1. non-crystalline InGaZnO4, 11 O atoms (those within 4 Å of the defect) at an O vacancy (charge +2; the missing O was bonded to 2 In and 2 Ga; nearest metals Ga at 2.2 Å, In at 2.3 Å, Ga at 2.3 Å, In at 2.7 Å and Zn at 3.0 Å): DFT-r2SCAN (remark: not checked against measurements; a learned potential made the glass; includes a lasting rearrangement of the glass; without the cell's charged background, about 0.2 eV higher per unit of positive charge) initial-state contribution to the mean oxygen 1s binding-energy shift from the same atoms in the absence of the defect 0.24 eV